We ran r²SCAN on a Ga atom (bonded to 5 O; to 4 O without the defect; 3.67 Å from the defect) at an O vacancy (charge 0; the missing O was bonded to 3 Ga; nearest metals Ga at 1.4 Å, Ga at 1.6 Å, Ga at 2.6 Å, Ga at 3.3 Å and Ga at 3.3 Å) in a-Ga-Zn-O (cation ratio Ga:Zn = 5:1) (remark: such values missed their lab check; a learned potential made the glass; includes a lasting rearrangement of the glass) and found that its C_Q(⁷¹Ga) is -19.3 MHz and its η_Q is 0.70.

When S on N's site next to a vacancy of Ga in wurtzite GaN (P63mc) (charge +1, spin 3/2, about C3v symmetry, nucleus: N with 4 Ga at 1.94 to 1.96 Å, 2.98 Å from the atom with the most spin, mean of 6 alike) is calculated with HSE (remark: the ground state is unsure), the a_iso(¹⁴N) is 1.36 MHz, the ¹⁴N dipolar HFCC A_dip (A∥ = A_iso + 2A_dip) is 0.70 MHz, the ¹⁴N nuclear quadrupole coupling constant is -0.07 MHz, the Voronoi spin population of the atom is 0.035 electrons, the local s-channel spin population (PAW-sphere projection) is 0.002 electrons and the p-projected spin magnetization within the atom's PAW sphere is 0.026 electrons.

We ran HSE06 ΔSCF on r2SCAN geometries on the O atom (of those within 4 Å) whose 1s level changes most at an O vacancy (charge +2) in amorphous InGaZnO4 (cooled at 270 K/ps) (remark: not checked against measurements; a learned potential made the glass; without the cell's charged background, about 0.2 eV higher per unit of positive charge; some sites aren't minima in HSE06; some sites include a lasting rearrangement of the glass) and found that its average O 1s binding energy shift of 34 sites with respect to the O average in the defect-free film is 0.62 eV, its E_b(O 1s, lowest of 34 sites) − E_b(O 1s, defect-free film mean) is -1.00 eV and its O 1s binding energy minus its mean over O atoms in the defect-free film, highest of 34 sites is 1.47 eV.

We ran GGA-PBEsol on Sb on Ge's site next to Si on Ge's site in diamond-cubic Ge (Fd-3m) (at the measured lattice, charge +1, C3v symmetry, local vibrational mode: the 2nd highest of 2, mainly a stretch of Sb-Si) and found that its harmonic vibrational frequency (64-site supercell, single k-point) is 350 cm^-1.

We ran rev-vdW-DF2 on gaseous Al2(C17H32N3)2(OMe)2(Me)2 (C17H32N3 has SMILES CCN(CC)C(=NC1CCCCC1)[N-]C1CCCCC1) (from the crystal with space group C2/c, 2 formula units per primitive cell) and found that its dipole moment μ is 0.61 D, its lowest harmonic frequency is 11 cm^-1, its mean distance between bonded aluminum and nitrogen atoms is 2.001 Å, its mean distance between bonded aluminum and oxygen atoms is 1.898 Å and its mean distance between bonded aluminum and carbon atoms is 1.993 Å.

When the nonpolar orthorhombic Pbcn polymorph of Hf0.5Zr0.5O2 at cation fractions of 3.12% Ba and 3.12% W (stress-free, Hf15Zr15BaWO64 SQS supercell, one configuration) is calculated with HSE06 on r2SCAN+rVV10 geometries (remark: not checked against measurements), the total energy difference with respect to the polar Pca2_1 polymorph is -7.6 meV per formula unit.

We ran one-shot HSE06 on r2SCAN+rVV10 orbitals and geometries on a free-standing (001) film of 6 cation layers cut from monoclinic (P21/c) Hf0.5Zr0.5O2 (Hf and Zr in alternate planes, 2×1 cell, bare, doped with 1 Si for Hf per 53 Å² cell, dopants in the middle layers) (remark: not checked against measurements; the k-mesh can miss a band edge) and found that its IE at the face with the higher vacuum level in the undoped film is 8.57 eV, its IE on the side of the slab with the lower vacuum level before doping is 8.13 eV, its χ, face with the higher vacuum level pre-doping is 3.29 eV, its electron affinity of the surface that had the lower vacuum level before doping is 2.85 eV and its calculated band gap (counting any surface states) is 5.3 eV.

When a Zn atom (neighbours O at 1.90, 1.95, 2.04 and 2.09 Å; nearest metal Zn at 2.98 Å) in amorphous In-Ga-Zn oxide (In:Ga:Zn = 1:1:4) (defect-free, quenched sample 6) is calculated with HSE06 ΔSCF on r2SCAN geometries (remark: not checked against measurements; a learned potential made the glass), the zinc 2p core-level binding energy minus its mean value in the film without defects is 0.14 eV.

When the reaction Ni(CH2CHCH2)2(g) → Ni(s) + 2 C2H2(g) + 2 CH3(g) is calculated with rev-vdW-DF2 (remark: this method missed its lab check, putting depositions too far uphill), the reaction energy from total electronic energies is 6.62 eV, the reaction free energy at 200 °C with each gas at 1 bar is 3.91 eV, the reaction free energy at 300 °C with each gas at 1 bar is 3.42 eV and the reaction free energy at 400 °C with each gas at 1 bar is 2.93 eV.

When a near-interfacial O vacancy in the Al2O3/In0.5Ga0.5As(001) heterostructure (As-terminated substrate) (1.8 Å from the upper As-terminated (001) face of In0.5Ga0.5As, interface 1, into amorphous Al2O3, 4 Al bonded) is calculated with TASK (remark: one site in one model; one charge is only metastable; the carrier is trapped on other atoms nearby; the same calculation in HSE06 missed its lab check), the E_t − E_v (+1/0), In0.5Ga0.5As is -0.32 eV.

We ran r²SCAN on nitrogen substituting for oxygen near the interface of amorphous SiO2 on amorphous InGaZnO4 (distance to interface 1 = 1.3 Å, in a-InGaZnO4, nearest neighbors 1 × Ga, 2 × In) (remark: one site in one model; a metastable level in HSE06; the glass itself may hold the carrier; includes a wider rearrangement of the stack; a lower state of another sort isn't counted; not converged with the cell's size; an unsure charge correction; the same calculation in HSE06 missed its lab check) and found that its (+5/+4) charge transition level above the VBM of amorphous InGaZnO4 is 0.92 eV.

When the N_O-V_Ga associate in monoclinic gallium oxide (Ga site: 4-fold O coordination, mean distance 1.84 Å, O site: 3-fold Ga coordination, mean distance 1.87 Å, net moment 1 μB (q = +1) and 2 μB (q = 0), metastable geometry for q = +1) is calculated with r²SCAN (remark: it has rearranged away from the named sites; the same atoms are lower as another defect; one charge is never the lowest (negative U); one vibration describes it poorly; the host also self-traps holes; such barriers missed their lab check, and real ones can be far lower), the classical hole trapping barrier from configuration-coordinate potential energy curves, defect charge 0 before capture is 0.00 eV.

When the Li_Zn-Mg_Zn associate in zincite (zinc oxide) (charge 0, spin 1/2, about Cs symmetry, nucleus: Zn with 4 O at 1.94 to 2.01 Å, 2.01 Å from the atom with the most spin, mean of 2 alike) is calculated with DD-PBE0 on HSE06 geometries, the zinc-67 nuclear quadrupole coupling constant (NQCC) is 17.7 MHz and the Voronoi spin population of the atom is 0.008 electrons.

When the oxidative addition reaction RhH(PF3)3 + H2O → RhH2(OH)(PF3)3 in the gas phase is calculated with transition-state theory with Eckart tunneling on PW6B95-D3(BJ)//ωB97X-D3(BJ) (remark: the same calculation in ωB97M-V missed its lab check on rates; may be far slower at low pressure), the log₁₀ of the second-order rate constant (cm³ molecule⁻¹ s⁻¹) in the infinite-pressure limit at 100 °C is -33.6, the log₁₀ of the second-order rate constant (cm³ molecule⁻¹ s⁻¹) in the infinite-pressure limit at 200 °C is -29.5, the log₁₀ of the second-order rate constant (cm³ molecule⁻¹ s⁻¹) in the infinite-pressure limit at 300 °C is -26.7 and the log₁₀ of the second-order rate constant (cm³ molecule⁻¹ s⁻¹) in the infinite-pressure limit at 400 °C is -24.7.

We ran harmonic transition-state theory on r2SCAN+rVV10//rev-vdW-DF2 on the reaction Ir(EtCp)(CO)2* → Ir(CO)2* + (EtCp)* on Ir(111) precovered with 1.9 (EtCp) per nm² (1.61 nm² cell) (remark: the same calculation in rev-vdW-DF2 missed its lab check on clean surfaces' barriers; the barrier may be too high, as the path starts above the reactants' lowest state; may be too fast, as any rise to the separated fragments isn't counted) and found that its log10 γ (reaction probability per gas-phase collision with the surface, no blocking by the layer, 300 °C) is 0.0.

When SiH3Cl on Si-terminated TaSi2(10-12) with a preadsorbed N(CH3)2 density of 3.9 × 10¹⁴ cm⁻² (supercell area of 1.53 nm²) is calculated with rev-vdW-DF2 (remark: a pose with a barely broken bond is lower; an adsorbed state may be short-lived), the q_ads (Bader) is -0.01 e, the change in work function due to adsorption is 0.21 eV and the harmonic ν_max of the adsorbate is 2199 cm^-1.

When one impact of a neutral 35 eV Ar atom on reconstructed F-terminated amorphous Al2O3 (0° incidence (along the normal), aimed 0.1 Å from the top Al atom, passing an F 1.3 Å above the top at 0.84 Å and an Al at the top at 0.10 Å, slab temperature 0 K, depths from the uppermost host atom, positive into the slab) is calculated with r2SCAN molecular dynamics (remark: one trajectory, not a mean; a learned potential made the glass), the distance between the projectile and the closest atom at time 31.2 fs is 1.67 Å, the distance between the projectile and the closest atom at time 46.4 fs is 2.30 Å, the distance between the projectile and the closest atom at time 66.8 fs is 2.33 Å, the distance between the projectile and the closest atom at time 93.5 fs is 2.54 Å, the distance between the projectile and the closest atom at time 118.8 fs is 3.21 Å and the distance between the projectile and the closest atom at time 142.5 fs is 3.58 Å.

When a Zr_i center in cubic boron arsenide (in the energetically most favorable arrangement on its migration route) is calculated with r²SCAN (remark: not checked against measurements), the relaxation volume in charge state 0 is 29.8 Å³.

We ran PBE0-D3(BJ)/SMD//B3LYP-D4 on the cleavage of the Ge–Ge bond in Ge(GeH3)(OH)2-GeH3 (Ge cluster model) by F⁻ in aqueous solution (adduct-free direct alternative to the lowest reaction path identified, at 1 M etchant with 2 more explicit waters) (remark: this method missed its lab check; ωB97M-V's barriers for Ge and SiGe are far above those from measured etch rates) and found that its Gibbs free energy barrier at 25 °C (largest rise from the reactants or any preceding minimum) is 103.0 kJ/mol.

When Au on Ti's site in amorphous Ti35Al15N50 (mean over sites) is calculated with r²SCAN (remark: not checked against measurements; a learned potential made the glass; some hops differ from the host atom's; only 1 site gave a value; sites were chosen for an easy hop of the host's atom), the impurity–vacancy binding energy with a neighboring V_Ti (positive values mean attraction) is -0.23 eV and the vacancy-hop activation energy relative to Ti self-diffusion (migration barrier difference minus binding energy) is 0.17 eV.

We ran r2SCAN on HSE06 geometries on the Ga_Al-Zn_Al associate in wurtzite aluminum nitride (P63mc, hexagonal) (charge +1, spin 1, about Cs symmetry, nucleus: Ga with 4 N at 1.92 to 1.98 Å, part of the defect, 4.93 Å from the atom with the most spin) and found that its ⁶⁹Ga quadrupole coupling constant is 18.0 MHz and its Voronoi spin population of the atom is -0.001 electrons.

We ran GGA-PBEsol on Sn-doped polar orthorhombic HfO2 (Pca2₁) with Sn on 6.25% of cation sites (biaxially strained (-2%) (111) film, single Hf30Sn2O64 SQS, coherent polarization reversal through the tetragonal structure) (remark: the same calculation in r2SCAN+rVV10 missed its lab check; real films switch at far lower fields) and found that its intrinsic coercive field from the maximum slope of the switching path, forward is 13.8 MV/cm and its intrinsic switching field from the maximum slope of the energy path, backward is 13.0 MV/cm.

We ran HSE06 ΔSCF on r2SCAN+rVV10 geometries on a C atom (bonded to 3 H and C; one of 2 alike) of intact adsorbed acetylacetone (enol) on bare (100) face of MgO (0.71 nm⁻² coverage) (remark: not checked against measurements; at best metastable, as a reacted form is lower) and found that its core-level C 1s binding-energy shift relative to C bonded to 3 H and C in gaseous Hacac, a mean over 2 such atoms is -0.55 eV.

When the reaction Al(acac)(CH3)2* → Al(acac)(CH3)* + CH3* on Al/Cu-terminated η2-CuAl(001) (axes b < c < a) (acac: acetylacetonate) is calculated with optB88-vdW//rev-vdW-DF2 (remark: this method puts whole depositions too far uphill), the ΔE_rxn (species adsorbed separately) is -0.53 eV.

We ran optB88-vdW on rev-vdW-DF2 geometries on an ordered monolayer of the phosphonic acid C6H7O3P (R-PO(OH)2 → RPO3H* + ½ H2, R = phenyl) on bare θ-TaN(0001), ending in Ta (remark: not checked against measurements; the uncoated surface has a lower, rebuilt form; a small difference, which magnifies errors; at one density or more, a packing with broken molecules is lower, so the layer may not last; at one density or more, not every molecule is bonded to the surface; at one density or more, a ring has leant over, and binds through its carbons; at one density or more, a proton has passed between the heads, so the equation gives their average form) and found that its reaction energy ΔE_r per molecule inserted into the monolayer (from 3.84 to 4.48 molecules/nm², negative if downhill) is -3.8 eV.

When a Zn atom (bonded to 4 O; to 3 O without the defect; 2.67 Å from the defect) at interstitial H (charge -1; as a hydroxyl; nearest metals Zn at 2.4 Å, Ga at 2.4 Å, Zn at 2.5 Å, Zn at 2.7 Å and Zn at 2.7 Å) in a-Ga-Zn-O (cation ratio Ga:Zn = 1:5) is calculated with LAK on r2SCAN geometries (remark: such values missed their lab check; a learned potential made the glass; metals trap two of the electrons, and in HSE06 such forms are almost never as stable as charge +1; includes a lasting rearrangement of the glass), the zinc-67 quadrupolar coupling C_Q is 19.7 MHz.

When an H atom (of a hydroxyl; nearest O at 0.967 and 2.27 Å; its O has In at 2.23 Å (which has 7 O), In at 2.24 Å (6 O), In at 2.52 Å (5 O)) at interstitial H (charge -1; as a hydroxyl; nearest metals In at 2.5 Å, In at 2.7 Å, In at 2.9 Å, In at 2.9 Å and In at 3.1 Å) in amorphous In2O3 is calculated with r²SCAN (remark: such values missed their lab check, which had only other elements; a learned potential made the glass; the structure isn't a minimum in HSE06; it may ionize in a larger cell; metals trap two of the electrons, and in HSE06 such forms are almost never as stable as charge +1), the nuclear quadrupole coupling constant C_Q of ²H is 0.303 MHz and the η_Q is 0.03.

We ran r2SCAN+rVV10 on missing O atom near the interface of a Si4O5N2 film on Si(001) (1.3 Å into the Si from interface 2, total charge 0, reaction: Si-Si + H2 → Si-H + H-Si) (remark: one path at one site in one model; not checked against measurements) and found that its E_IS − E(site⁰) − E(H2, gas) is 0.40 eV, its TS energy referenced to the separated reactants, neutral site and gas-phase H2 is 1.39 eV and its formation energy of the final state from the neutral site and gas-phase H2 is -0.03 eV.

When the La_Hf-Cu_i associate in m-hafnium oxide (charge -1, spin 1/2, about C1 symmetry, nucleus: Cu with 3 O at 1.94 to 2.23 Å and 4 Hf at 2.59 to 2.77 Å, part of the defect and with the most spin) is calculated with r2SCAN on HSE06 geometries (remark: transition-metal guests' couplings missed their lab check; this charge is never the stable one; much of the isotropic part may be the PAW potential's error; the orbital term is left out, and may be large), the ⁶³Cu isotropic hyperfine constant is 1929 MHz.

We ran r²SCAN on an O atom (bonded to 1 In and 2 Zn; 3.68 Å from the defect) at interstitial H (charge -1; as a hydroxyl; nearest metals In at 2.4 Å, In at 2.5 Å, In at 2.6 Å, Zn at 2.6 Å and In at 2.9 Å) in a-In-Zn-O (cation ratio In:Zn = 2:1) (remark: not checked against measurements; a learned potential made the glass; the structure isn't a minimum in HSE06; it may ionize in a larger cell; metals trap two of the electrons, and in HSE06 such forms are almost never as stable as charge +1; includes a lasting rearrangement of the glass; without the cell's charged background, about 0.2 eV higher per unit of positive charge; with the core hole its sign may differ) and found that its initial-state O 1s binding energy relative to the average for oxygen in the defect-free film is -0.21 eV and its initial-state O 1s core-level shift (CLS) from the same atom's binding energy in the pristine structure is 0.06 eV.

We ran r2SCAN+rVV10 on one Cl2 molecule in a-GeS2 (at one cell's bottleneck, in a ring of 9 Ge and 9 S atoms, centred 2.16 Å from the nearest atom of the undisturbed glass, closest contact Cl to S 3.08 Å, at the transition state) (remark: a learned potential made the glass; for the intact gas, which may also react with the glass; one of the path's saddles is unconfirmed, so the barrier may be too low) and found that its highest harmonic vibrational wavenumber of the guest in the rigid glass is 510 cm^-1, its 2nd highest harmonic vibrational wavenumber of the guest in the rigid glass is 150 cm^-1, its 3rd highest harmonic vibrational wavenumber of the guest in the rigid glass is 120 cm^-1, its 4th highest harmonic eigenfrequency of the guest with the glass immobilised is 90 cm^-1 and its 5th highest harmonic eigenfrequency of the guest with the glass immobilised is 70 cm^-1.

We ran r²SCAN on migration of the tin interstitial in ditungsten nitride (I41/amd, tetragonal) and found that its Q_Bader(Sn), lowest-energy state is -0.30 e, its local magnetic moment on Sn in the most stable configuration is 0 μ_B, its relaxation volume in the lowest-energy state is 29.3 Å³, its shortest Sn-W distance in the lowest-energy state is 2.45 Å and its shortest Sn-N distance in the lowest-energy state is 2.83 Å.